- m-hafnium(IV) oxide, F interstitial defect, net spin 2 μB at charge +1 and 1 μB at charge 0, in a metastable form at charge +1: DD-r2SCAN (remark: the same atoms are lower as another defect; the host also self-traps holes; such values missed their lab check) vertical photoionization energy for hole emission from charge state +1 2.14 eV